DFT results

Q: What does DD-PBE0 on HSE06 geometries give for a substitutional Al impurity at the Si site complexed with a substitutional S impurity at the O site in alpha-quartz silica (space group #154) (charge +2, spin 1/2, about C1 symmetry, nucleus: S with 1 O at 1.58 Å and 1 Si at 2.35 Å, part of the defect and with the most spin) (remark: the sign means little, as η is near 1)?
A: The e²Qq/h of ³³S is -36.3 MHz.

Q: What does PBEsol on HSE06 geometries give for a substitutional S impurity at the O site complexed with the F interstitial in monoclinic hafnium oxide (charge 0, spin 1/2, on the O site with 3 Hf at a mean 2.08 Å, about C1 symmetry, nucleus: S with 3 O at 2.24 to 2.53 Å, 4 Hf at 2.45 to 2.64 Å and 1 F at 2.54 Å, part of the defect and with the most spin) (remark: this charge is never the stable one)?
A: The e²Qq/h of ³³S is -26.4 MHz and the Voronoi atomic spin population ρ is 0.467 electrons.

Q: What does r²SCAN on HSE06 geometries give for Al on C's site next to S on C's site in C (space group Fd-3m) (charge 0, spin 1/2, about Cs symmetry, nucleus: S with 3 C at 1.71 to 1.72 Å and 1 Al at 2.01 Å, part of the defect and with the most spin)?
A: The e²Qq/h of ³³S is 33.4 MHz and the Voronoi atomic spin population ρ is 0.312 electrons.

Q: What does hybrid DFT (HSE06) give for S on N's site next to a vacancy of Ga in wurtzite GaN (space group P63mc) (charge +1, spin 3/2, about C3v symmetry, nucleus: S with 3 Ga at 2.29 Å, part of the defect, 3.04 Å from the atom with the most spin) (remark: the ground state is unsure)?
A: The e²Qq/h of ³³S is -0.10 MHz, the Voronoi atomic spin population ρ is 0.102 electrons, the atomic s spin population ρ_s (PAW sphere) is 0.016 electrons, the l = 1 component of the spin population in the atom's PAW sphere is 0.064 electrons and the d-orbital spin population in the atom's PAW sphere is 0.002 electrons.

Q: What does hybrid DFT (HSE06) give for a substitutional S impurity at the C site complexed with a C vacancy in 4H-silicon carbide (space group #186) (4H polytype, charge +1, spin 1/2, on the hexagonal site of C and the quasi-cubic site of C, about Cs symmetry, nucleus: S with 4 Si at 2.15 to 2.44 Å, part of the defect, 3.48 Å from the atom with the most spin)?
A: The e²Qq/h of ³³S is 8.05 MHz, the η is 0.36, the Voronoi atomic spin population ρ is -0.003 electrons, the atomic s spin population ρ_s (PAW sphere) is -0.001 electrons, the l = 1 component of the spin population in the atom's PAW sphere is -0.002 electrons and the d-orbital spin population in the atom's PAW sphere is -0.001 electrons.